Calculated properties

DFT-HSE06 gives Li2B5C2N3 in C222_1, orthorhombic a calculated band-gap energy of 2.90 eV.
DFT-r2SCAN predicts that Pd25Ge9 in P-3 has a G-modulus of 37 GPa and a modulus of elasticity of 102 GPa.
DFT-r2SCAN predicts that HfTaN3 in Ibca has a G-modulus of 125 GPa and a modulus of elasticity of 325 GPa.
r2SCAN+U gives Ni4OF6 in P-1, triclinic a net spin moment of 0.00 Bohr magnetons per atom.
DFT-r2SCAN predicts that MgScO(BO3) in Pmc2_1, orthorhombic has a net spin moment of 0.00 Bohr magnetons per atom.
DFT-r2SCAN predicts that Zr30In5CBi18(01-12) in R-3m, rhombohedral has an E_vac − E_F of 3.89 eV.
DFT-r2SCAN gives ordered Sr0.5Ca0.5O2 in C2, monoclinic an E_form of -2.12 eV/atom.
DFT-HSE06 predicts that GaN in P42/mnm has a calculated direct gap E_g^dir of 3.19 eV and a calculated electronic band gap E_g with SOC included of 3.19 eV. In experiments on GaN (P63mc), the band gap is 3.39 eV (300 K). In experiments on GaN (hexagonal, P63mc), the band gap is 3.44 eV (298 K).
DFT (LDA) predicts that IrPd11Au4Sn10Sb6 in P-3m1, trigonal has an incompressibility of 127 GPa.
HSE06 with spin-orbit coupling where it matters, over all directions predicts that Zn2GaPN4 in Pc, monoclinic has an electron effective mass of 0.32 m_0.
DFT-r2SCAN gives NaCuMgTe2 in P3m1, trigonal an E_form of -0.78 eV/atom.
r2SCAN+rVV10 predicts that TlZn8Te6Se3 in P1, triclinic has an atomic volume of 27.2 Å³ per atom.
DFT-r2SCAN gives NaZn2AlO4 in Pmn21 a net spin moment of 0.00 Bohr magnetons per atom.
DFT-r2SCAN gives TaPt in Pmma a density of 19.24 g/cm³, an energy above the lowest-energy combination of other phases of 22 meV per atom, an atomization energy per atom of 7.49 eV/atom and a density of states at the Fermi energy of 0.46 per eV per atom.
DFT-r2SCAN predicts that the (011) surface of ScSeS in P-1 has a surface energy γ of 0.23 J m⁻².
r2SCAN+rVV10 predicts that Zr4C3Bi2(0001) in P-3m1, trigonal has an E_vac − E_F of 4.32 eV.
r2SCAN+U+rVV10 predicts that TlCu(SO4)(OH) in P2_1/m, monoclinic has a G-modulus of 15 GPa and a modulus of elasticity of 40 GPa.
DFT-r2SCAN predicts that HfAl4Si2C6 in P-3m1, trigonal has an atomic volume of 11.3 Å³ per atom.
r2SCAN+rVV10 predicts that Ca3GeSe3S in Pmn2_1, orthorhombic has a G-modulus of 36 GPa and a modulus of elasticity of 87 GPa.
DFT-r2SCAN predicts that ordered Cu3Ga0.75Al0.25 in Im-3m, cubic has a G-modulus of 46 GPa and a modulus of elasticity of 124 GPa.
DFT-r2SCAN predicts that Li3CuHgZnSnSiS8(1-10) in P1, triclinic has a surface energy γ of 0.31 J m⁻².
DD-RSH-CAM gives CO2 in R-3c, rhombohedral a calculated DD-RSH-CAM E_g(min. direct) − E_g(fundamental) of 0.11 eV.
DFT-r2SCAN predicts that Pd2Al(001) in I4/mmm, tetragonal has an E_vac − E_F of 4.73 eV.
DFT-PBEsol predicts that Co2Ga2GeSb in R3m, rhombohedral has a density of 7.96 g/cm³, an energy above the lowest-energy combination of other phases of 116 meV per atom and a density of states at the Fermi energy of 0.67 per eV per atom.
HSEsol gives Ba24Sb7(BO3)8Cl in Cm, monoclinic a net spin moment of 0.00 Bohr magnetons per atom.
r2SCAN+rVV10 predicts that distorted 1T-NbTe2 has an incompressibility of 41 GPa.
RPBE gives CuAu-I-type MnPd(110) (remark: on (110), next to Mn and Pd) a RPBE activation energy for CO2 dissociation from the gas phase of 0.85 eV and a CO2 dissociation TS energy (RPBE) of 0.85 eV.
HSE06+D3 gives Mg4CdTe5 in P63/mmc a calculated direct gap E_g^dir of 1.81 eV, a calculated electronic band gap E_g with SOC included of 0.81 eV, a density of 5.62 g/cm³ and an energy above the lowest-energy combination of other phases of 29 meV per atom.
DFT-r2SCAN gives LiMg15Al2Te18 in P-1 a calculated band-gap energy of 2.55 eV.
DFT-HSE06 predicts that Mg3Zn3Te3Se2S in P3m1, trigonal has a calculated band-gap energy of 2.11 eV.
r2SCAN+rVV10 predicts that Cu3PSe4(111) in I-42m, tetragonal (remark: may be polar) has a surface energy γ of 0.52 J m⁻².
r2SCAN+U gives Li3NiFeSc3O8 in R-3m, rhombohedral a density of 4.16 g/cm³ and an energy above the lowest-energy combination of other phases of 58 meV per atom.